{"formula": "Sr4S3Se", "sg": "P4/mmm", "case": "at 0.5 GPa", "xc": "PBE0-1/3", "mean atomic volume [A^3/atom]": 28.0}
{"formula": "Sc4TiO8", "sg": "C2/m", "case": "-1.5% biaxial strain in the (010) plane", "xc": "HSE06 hybrid DFT", "calculated energy gap [eV]": 4.51}
{"formula": "FeCo3Mn4", "sg": "Im-3m", "xc": "r2SCAN meta-GGA", "remark": "doubtful", "ρ_calc [g/cm^3]": 7.983, "mean distance to the closest neighbouring atom [angstrom]": 2.481, "length of lattice vector a [angstrom]": 5.731, "average distance from the Fe site to its 8 nearest neighbors [angstrom]": 2.481}
{"formula": "RbK2LaBr6", "sg": "R3", "case": "+0.5% biaxial strain in the (0001) plane", "xc": "HSE06 hybrid DFT", "calculated energy gap [eV]": 5.74}